Simulation summary

Crystal, Space group, Case, Method, Result
SrLaGa2, P21/m, "(010) surface, 6.5 Å film", HSE, DOS near EF (about ±0.2 eV) 0.649 states/eV per atom
RbAgBr₃, "I4/m, #87", "Oᵢ⁰ defect, 30-atom host supercell", GGA-PBEsol, maximum host-atom displacement Δr_max 0.872 angstrom
BaCu2In, R-3m, -, HSE, DOS near EF (about ±0.4 eV) 0.440 states/eV per atom
Ag₂ZnIn₂S₅(010) surface, "Cm, #8", 7.9 Å thin film, GGA-PBEsol, EA 4.5 eV